Computed values

## fluorinated monoclinic HfO2(-111), with 18.3 F per nm², top Hf atom (originally bonded to 6 F; already out on the surface, 6.3 Å from its lattice site) carrying 4 CF3COO (the surface has 4 F fewer), in a rebuilt form of the surface, 1.31 nm² cell
r²SCAN+rVV10 results
remark: crowded by its periodic images; includes a rearrangement of the surface; the surface has many rebuilt forms, and lower ones may exist; the surface is metastable, as it has a lower form
Bader net atomic charge (NAC) of Hf: 2.89 e
total Bader charge of the ligands: -2.85 e
Hf atom outward displacement: -0.42 angstrom
shortest bond length between the Hf atom and the surface: 2.13 angstrom
number of surface atoms still bonded to the Hf atom: 2